According to r²SCAN+rVV10, EtNH2 adsorbed on bare TiN(100) (non-dissociative adsorption, θ = 0.86 nm⁻²) has a total Bader charge summed over the adsorbate atoms, net of nuclear charge of 0.02 e and a change in work function on adsorption (ΔΦ) of -0.59 eV.
According to r²SCAN+rVV10, a short-circuited SrRuO3/BaTiO3/SrRuO3 (001) capacitor with a tetragonal P4mm film and SrO-terminated electrodes (17 cation layers, TiO2-terminated, -1% biaxial strain, cubic perovskite SrRuO3 strained to match the film, abrupt interfaces, single domain, layers numbered from the interface the polarization points away from) (remark: not checked against measurements) has an out-of-plane polar offset Δz(cation–anion) at cation plane 7 of 0.12 Å, an out-of-plane polar offset Δz(cation–anion) at cation plane 8 of 0.10 Å, an out-of-plane polar offset Δz(cation–anion) at cation plane 9 of 0.12 Å, an out-of-plane polar offset Δz(cation–anion) at cation plane 10 of 0.10 Å, an out-of-plane polar offset Δz(cation–anion) at cation plane 11 of 0.12 Å and an out-of-plane polar offset Δz(cation–anion) at cation plane 12 of 0.10 Å.
According to DFT-LDA, polar orthorhombic (Pca21) Hf0.5Zr0.5O2 with Be on 3.12% of the cation sites and compensating vacancies on 1.56% of the O sites ((001) film at 0% biaxial strain, one quasi-random Zr16Hf15BeO63 cell, single domain, axis 1 the long one and 3 along the polarization as counted from fluorite) (remark: not checked against measurements) has an elastic stiffness coefficient c44 (Voigt notation) of 85 GPa, an elastic stiffness coefficient c55 (Voigt notation) of 83 GPa and an elastic stiffness coefficient c66 (Voigt notation) of 119 GPa.
At the ωB97M-V/SMD//B3LYP-D4 level, the cleavage of the Ge–O bond by aqueous HF2⁻ in the Ge(OH)3-OGeH3 cluster model of GeO2 (3 extra explicit H2O, [etchant] = 1 M, associative pathway) (remark: this method missed its lab check) shows a Gibbs free energy of the product complex relative to the separated reactants at 25 °C of -10.3 kJ mol⁻¹.